Calculations on Mg/La co-doped SrHfO3 perovskite (1 Mg replacing Hf and 2 La replacing Sr per 8 f.u.) (lowest arrangement found, stress-free, space group P1, pseudocubic axes a ≤ b ≤ c, single domain at 0 K and fixed strain) with r2SCAN+rVV10 with PBEsol's Born charges and ε∞ (remark: this method missed its lab check) yield an average static permittivity ⟨ε_s⟩ of 26.7, a static ε_r (E ∥ a) of 26.7, a b-axis static dielectric constant of 26.6 and a static permittivity parallel to the c axis of 26.7.

With LDA, we obtain for Sn-doped t-Hf0.5Zr0.5O2 (P42/nmc, 6.25% Sn on cation sites) (clamped to the polar phase's (001) plane at 0% biaxial strain, in its own lowest orientation, one quasi-random Hf15Zr15Sn2O64 cell) (remark: the same calculation in r2SCAN+rVV10 missed its lab check) an average clamped static dielectric constant of 57.4, a static permittivity normal to the film at fixed strain, with its fourfold axis in the film's plane of 80.8, a lowest principal clamped static permittivity ε^S of 18.8, an intermediate principal low-frequency dielectric constant at constant strain, ionic plus electronic of 62.1 and an ε_max^S (static, largest principal value) of 91.3.

With PBEsol, we obtain for polar orthorhombic (Pca2_1) HfO2, Ce on 12.5% of cation sites, dopants filling adjacent cation planes in turn, planes normal to the polar phase's c axis (stress-free, Hf28Ce4O64 cell) an average clamped static dielectric constant of 25.3, a static dielectric constant for E ∥ a (long axis), clamped cell of 22.5, a static dielectric constant along b at fixed strain of 26.9 and a clamped static relative permittivity along the polar axis c of 26.6.

Calculations on t-ZrO2 (P42/nmc) (clamped to the polar phase's (001) plane at 0% biaxial strain, in its own lowest orientation) with LDA (remark: the same calculation in r2SCAN+rVV10 missed its lab check) yield an average clamped static dielectric constant of 45.2, a static permittivity normal to the film at fixed strain, with its fourfold axis in the film's plane of 58.3, a lowest principal clamped static permittivity ε^S of 19.4, an intermediate principal low-frequency dielectric constant at constant strain, ionic plus electronic of 57.9 and an ε_max^S (static, largest principal value) of 58.3.

Calculations on Be-doped polar orthorhombic ZrO2 (Pca2₁) with Be on 3.12% of cation sites and charge-compensating vacancies on 1.56% of O sites ((111) film at -2% biaxial strain, one quasi-random Zr31BeO63 cell) with r2SCAN (remark: not checked against measurements) yield an average clamped static dielectric constant of 24.3, an out-of-plane static dielectric constant at fixed strain of 26.4, a direction-averaged optical permittivity of 4.96, a static dielectric constant for E ∥ a (long axis), clamped cell of 20.6, a static dielectric constant along b at fixed strain of 25.5 and a clamped static relative permittivity along the polar axis c of 26.8.

With PBEsol, we obtain for polar orthorhombic (Pca21) HfO2 with Ti on 6.25% of the cation sites ((001) film at -2% biaxial strain, one quasi-random Hf30Ti2O64 cell) (remark: not checked against measurements) an average clamped static dielectric constant of 22.3, an out-of-plane static dielectric constant at fixed strain of 22.7, a direction-averaged optical permittivity of 5.31, a static dielectric constant for E ∥ a (long axis), clamped cell of 20.0, a static dielectric constant along b at fixed strain of 24.2 and a clamped static relative permittivity along the polar axis c of 22.7.

With PBEsol, we obtain for HfO2 in the monoclinic P21/c phase (clamped to the polar phase's (001) plane at +3% biaxial strain, in its own lowest orientation) (remark: not checked against measurements) an average clamped static dielectric constant of 18.6, a static permittivity normal to the film at fixed strain, with its long axis in the film's plane and its twofold axis in the film's plane of 20.8, a direction-averaged optical permittivity of 4.93, a lowest principal clamped static permittivity ε^S of 15.8, an intermediate principal low-frequency dielectric constant at constant strain, ionic plus electronic of 19.2 and an ε_max^S (static, largest principal value) of 20.9.

With r2SCAN+rVV10, we obtain for tetragonal (P42/nmc) Hf0.5Zr0.5O2 with Al on 6.25% of the cation sites, Ce on 3.12% of the cation sites and compensating vacancies on 1.56% of the O sites (stress-free, one quasi-random Zr15Hf14Al2CeO63 cell) (remark: this method missed its lab check; the tetragonal cell is distorted, and is tetragonal only on average; the cell is held, and may deform if free) an average clamped static dielectric constant of 34.1, a lowest principal clamped static permittivity ε^S of 20.0, an intermediate principal low-frequency dielectric constant at constant strain, ionic plus electronic of 40.1 and an ε_max^S (static, largest principal value) of 42.1.

With r2SCAN+rVV10, we obtain for aluminum-doped HfO2, monoclinic P21/c polymorph, 6.25% cation-site substitution, 1.56% of O sites vacant as compensation (clamped to the polar phase's (001) plane at 0% biaxial strain, in its own lowest orientation, one quasi-random Hf30Al2O63 cell) (remark: not checked against measurements) an average clamped static dielectric constant of 17.1, a static permittivity normal to the film at fixed strain, with its long axis along the film's normal and its twofold axis in the film's plane of 14.6, a direction-averaged optical permittivity of 4.50, a lowest principal clamped static permittivity ε^S of 14.3, an intermediate principal low-frequency dielectric constant at constant strain, ionic plus electronic of 18.2 and an ε_max^S (static, largest principal value) of 18.8.

Calculations on m-phase HfO2 (P21/c) containing lanthanum at 3.12% and niobium at 3.12% of all cations (stress-free, one quasi-random Hf30LaNbO64 cell) with LDA yield an average clamped static dielectric constant of 18.3, a lowest principal clamped static permittivity ε^S of 14.8, an intermediate principal low-frequency dielectric constant at constant strain, ionic plus electronic of 19.0 and an ε_max^S (static, largest principal value) of 21.0.

With LDA, we obtain for anatase TiO2:Y,Li (2 Y replacing Ti, 2 interstitial Li, 8-formula-unit cell) (lowest arrangement found, stress-free, space group P-1, the ideal anatase cell's axes a ≤ b, single domain at 0 K and fixed strain) (remark: the same calculation in r2SCAN+rVV10 missed its lab check; the anatase cell is partly reconstructed) an average static permittivity ⟨ε_s⟩ of 37.5, a static ε_r (E ∥ a) of 54.0, a b-axis static dielectric constant of 30.0 and a static permittivity parallel to the c axis of 28.6.

With LDA, we obtain for perovskite KNbO3 ((001) film at +1% biaxial strain, space group Amm2, pseudocubic axes a ≤ b, single domain at 0 K and fixed strain) (remark: the same calculation in r2SCAN+rVV10 missed its lab check; functionals disagree over twofold along one direction; the cell is polar, so this may be a frozen ferroelectric's response) an average static permittivity ⟨ε_s⟩ of 90.2, an out-of-plane static dielectric constant of 198, a static ε_r (E ∥ a) of 36.6, a b-axis static dielectric constant of 36.6 and a static permittivity parallel to the c axis of 198.

With PBEsol, we obtain for charge-compensated Ca-doped tetragonal ZrO2 (P42/nmc) with Ca on 6.25% of cation sites and vacancies on 3.12% of O sites (stress-free, one quasi-random Zr30Ca2O62 cell) (remark: the same calculation in r2SCAN+rVV10 missed its lab check; the tetragonal cell is distorted, and is tetragonal only on average; the cell is held, and may deform if free; functionals disagree widely) an average clamped static dielectric constant of 44.2, a lowest principal clamped static permittivity ε^S of 27.7, an intermediate principal low-frequency dielectric constant at constant strain, ionic plus electronic of 40.9 and an ε_max^S (static, largest principal value) of 64.0.

With r2SCAN, we obtain for polar orthorhombic (Pca21) HfO2 with Al on 3.12% of the cation sites and Ta on 3.12% of the cation sites (stress-free, one quasi-random Hf30AlTaO64 cell) an average clamped static dielectric constant of 22.3, a static dielectric constant for E ∥ a (long axis), clamped cell of 19.3, a static dielectric constant along b at fixed strain of 24.4 and a clamped static relative permittivity along the polar axis c of 23.2.

Calculations on charge-compensated Sc-doped tetragonal ZrO2 (P42/nmc) with Sc on 12.5% of cation sites and vacancies on 3.12% of O sites (stress-free, one quasi-random Zr28Sc4O62 cell) with PBEsol (remark: the same calculation in r2SCAN+rVV10 missed its lab check) yield an average clamped static dielectric constant of 41.2, a lowest principal clamped static permittivity ε^S of 22.7, an intermediate principal low-frequency dielectric constant at constant strain, ionic plus electronic of 46.4 and an ε_max^S (static, largest principal value) of 54.4.

Calculations on polar orthorhombic (Pca21) Hf0.5Zr0.5O2 with Al on 6.25% of the cation sites and Ta on 6.25% of the cation sites (stress-free, one quasi-random Hf14Zr14Al2Ta2O64 cell) with LDA yield an average clamped static dielectric constant of 23.2, a static dielectric constant for E ∥ a (long axis), clamped cell of 19.8, a static dielectric constant along b at fixed strain of 25.4 and a clamped static relative permittivity along the polar axis c of 24.4.

With r2SCAN, we obtain for m-phase ZrO2 (P21/c) containing gadolinium at 3.12% and tantalum at 3.12% of all cations (stress-free, one quasi-random Zr30GdTaO64 cell) an average clamped static dielectric constant of 20.4, a lowest principal clamped static permittivity ε^S of 16.7, an intermediate principal low-frequency dielectric constant at constant strain, ionic plus electronic of 21.4 and an ε_max^S (static, largest principal value) of 23.2.

Calculations on dysprosium-doped ZrO2, monoclinic P21/c polymorph, 6.25% cation-site substitution, 1.56% of O sites vacant as compensation (stress-free, one quasi-random Zr30Dy2O63 cell) with LDA yield an average clamped static dielectric constant of 19.0, a lowest principal clamped static permittivity ε^S of 16.0, an intermediate principal low-frequency dielectric constant at constant strain, ionic plus electronic of 19.6 and an ε_max^S (static, largest principal value) of 21.4.

Calculations on tetragonal (P42/nmc) ZrO2 with Al on 3.12% of the cation sites, Y on 3.12% of the cation sites and compensating vacancies on 1.56% of the O sites (stress-free, one quasi-random Zr30AlYO63 cell) with r2SCAN (remark: the same calculation in r2SCAN+rVV10 missed its lab check) yield an average clamped static dielectric constant of 47.9, a lowest principal clamped static permittivity ε^S of 19.6, an intermediate principal low-frequency dielectric constant at constant strain, ionic plus electronic of 58.5 and an ε_max^S (static, largest principal value) of 65.6.

With PBEsol, we obtain for polar orthorhombic (Pca21) HfO2 with La on 6.25% of the cation sites, Si on 3.12% of the cation sites and compensating vacancies on 1.56% of the O sites (stress-free, one quasi-random Hf29La2SiO63 cell) (remark: a more distorted form of the stress-free polar phase is lower) an average clamped static dielectric constant of 23.7, a static dielectric constant for E ∥ a (long axis), clamped cell of 20.3, a static dielectric constant along b at fixed strain of 26.3 and a clamped static relative permittivity along the polar axis c of 24.5.

Calculations on Si-doped t-ZrO2 (P42/nmc, 6.25% Si on cation sites) (clamped to the polar phase's (001) plane at -2% biaxial strain, in its own lowest orientation, one quasi-random Zr30Si2O64 cell) with LDA (remark: the same calculation in r2SCAN+rVV10 missed its lab check) yield an average clamped static dielectric constant of 33.2, a static permittivity normal to the film at fixed strain, with its fourfold axis in the film's plane of 39.4, a lowest principal clamped static permittivity ε^S of 23.0, an intermediate principal low-frequency dielectric constant at constant strain, ionic plus electronic of 35.8 and an ε_max^S (static, largest principal value) of 40.8.

With PBEsol, we obtain for polar orthorhombic (Pca21) Hf0.5Zr0.5O2 with Ce on 6.25% of the cation sites ((111) film at +2% biaxial strain, one quasi-random Hf15Zr15Ce2O64 cell) (remark: not checked against measurements) an average clamped static dielectric constant of 28.3, an out-of-plane static dielectric constant at fixed strain of 26.8, a direction-averaged optical permittivity of 5.49, a static dielectric constant for E ∥ a (long axis), clamped cell of 23.7, a static dielectric constant along b at fixed strain of 31.1 and a clamped static relative permittivity along the polar axis c of 30.2.

Calculations on polar orthorhombic (Pca21) ZrO2 with Gd on 6.25% of the cation sites and compensating vacancies on 1.56% of the O sites ((111) film at -2% biaxial strain, one quasi-random Zr30Gd2O63 cell) with PBEsol (remark: not checked against measurements; the polar phase is strongly distorted) yield an average clamped static dielectric constant of 31.9, an out-of-plane static dielectric constant at fixed strain of 31.9, a direction-averaged optical permittivity of 5.44, a static dielectric constant for E ∥ a (long axis), clamped cell of 23.1, a static dielectric constant along b at fixed strain of 31.6 and a clamped static relative permittivity along the polar axis c of 40.9.

Calculations on perovskite SrTiO3:Y,Nb (1 Y_Ti + 1 Nb_Ti per 4 f.u.) (lowest arrangement found, stress-free, space group P1, pseudocubic axes a ≤ b ≤ c, single domain at 0 K and fixed strain) with LDA (remark: the same calculation in r2SCAN+rVV10 missed its lab check; the cell is polar, so this may be a frozen ferroelectric's response; omits the quantum motion that keeps real SrTiO3 non-polar) yield an average static permittivity ⟨ε_s⟩ of 46.0, a static ε_r (E ∥ a) of 40.1, a b-axis static dielectric constant of 38.9 and a static permittivity parallel to the c axis of 59.0.

Calculations on monoclinic HfO2, space group P21/c, with Sn substituted on 6.25% of the cation sublattice (clamped to the polar phase's (111) plane at +2% biaxial strain, in its own lowest orientation, one quasi-random Hf30Sn2O64 cell) with r2SCAN (remark: not checked against measurements) yield an average clamped static dielectric constant of 18.5, a clamped out-of-plane static dielectric constant, long axis tilted ~55° and 2-fold axis ~55° from the film normal, the normal lying within the obtuse angle of 19.3, a direction-averaged optical permittivity of 4.68, a lowest principal clamped static permittivity ε^S of 15.3, an intermediate principal low-frequency dielectric constant at constant strain, ionic plus electronic of 19.6 and an ε_max^S (static, largest principal value) of 20.5.

With r2SCAN+rVV10, we obtain for charge-compensated La-doped tetragonal Hf0.5Zr0.5O2 (P42/nmc) with La on 6.25% of cation sites and vacancies on 1.56% of O sites (stress-free, one quasi-random Hf15Zr15La2O63 cell) (remark: this method missed its lab check; the tetragonal cell is distorted, and is tetragonal only on average; the atoms moved further after the cell was relaxed, which leaves some stress) an average clamped static dielectric constant of 47.2, a lowest principal clamped static permittivity ε^S of 23.8, an intermediate principal low-frequency dielectric constant at constant strain, ionic plus electronic of 41.6 and an ε_max^S (static, largest principal value) of 76.1.

Calculations on charge-compensated Ba-doped tetragonal Hf0.75Zr0.25O2 (P42/nmc) with Ba on 3.12% of cation sites and vacancies on 1.56% of O sites (stress-free, one quasi-random Hf23Zr8BaO63 cell) with PBEsol (remark: the same calculation in r2SCAN+rVV10 missed its lab check; the tetragonal cell is distorted, and is tetragonal only on average) yield an average clamped static dielectric constant of 37.8, a lowest principal clamped static permittivity ε^S of 30.3, an intermediate principal low-frequency dielectric constant at constant strain, ionic plus electronic of 33.4 and an ε_max^S (static, largest principal value) of 49.8.

With r2SCAN, we obtain for Ga-doped polar orthorhombic Hf0.5Zr0.5O2 (Pca2₁) with Ga on 6.25% of cation sites and charge-compensating vacancies on 1.56% of O sites ((001) film at 0% biaxial strain, one quasi-random Hf15Zr15Ga2O63 cell) (remark: not checked against measurements) an average clamped static dielectric constant of 25.2, an out-of-plane static dielectric constant at fixed strain of 28.7, a direction-averaged optical permittivity of 4.81, a static dielectric constant for E ∥ a (long axis), clamped cell of 20.6, a static dielectric constant along b at fixed strain of 26.3 and a clamped static relative permittivity along the polar axis c of 28.7.

With LDA, we obtain for ZrO2:La (tetragonal P42/nmc, 6.25 cat.% La, compensating V_O at 1.56% of O sites, dopants sequentially filling adjacent cation planes ⊥ polar-phase c axis) (stress-free, Zr30La2O63 cell) (remark: the same calculation in r2SCAN+rVV10 missed its lab check) an average clamped static dielectric constant of 34.9, a lowest principal clamped static permittivity ε^S of 25.5, an intermediate principal low-frequency dielectric constant at constant strain, ionic plus electronic of 36.5 and an ε_max^S (static, largest principal value) of 42.6.

Calculations on Sr-doped polar orthorhombic ZrO2 (Pca2₁) with Sr on 6.25% of cation sites and charge-compensating vacancies on 3.12% of O sites ((111) film at 0% biaxial strain, one quasi-random Zr30Sr2O62 cell) with PBEsol (remark: not checked against measurements) yield an average clamped static dielectric constant of 26.9, an out-of-plane static dielectric constant at fixed strain of 28.2, a direction-averaged optical permittivity of 5.36, a static dielectric constant for E ∥ a (long axis), clamped cell of 23.4, a static dielectric constant along b at fixed strain of 27.5 and a clamped static relative permittivity along the polar axis c of 29.7.

With LDA, we obtain for charge-compensated Cr-doped tetragonal ZrO2 (P42/nmc) with Cr on 18.8% of cation sites and vacancies on 4.69% of O sites (stress-free, one quasi-random Zr26Cr6O61 cell) (remark: the same calculation in r2SCAN+rVV10 missed its lab check; the tetragonal cell is distorted, and is tetragonal only on average; the gap is narrow, which makes responses unsure) an average clamped static dielectric constant of 30.3, a lowest principal clamped static permittivity ε^S of 24.0, an intermediate principal low-frequency dielectric constant at constant strain, ionic plus electronic of 25.1 and an ε_max^S (static, largest principal value) of 41.8.

Calculations on polar orthorhombic (Pca21) Hf0.5Zr0.5O2 with Sc on 6.25% of the cation sites and F on 3.12% of the anion sites (stress-free, one quasi-random Hf15Zr15Sc2O62F2 cell) with PBEsol yield an average clamped static dielectric constant of 23.6, a static dielectric constant for E ∥ a (long axis), clamped cell of 20.8, a static dielectric constant along b at fixed strain of 25.4 and a clamped static relative permittivity along the polar axis c of 24.5.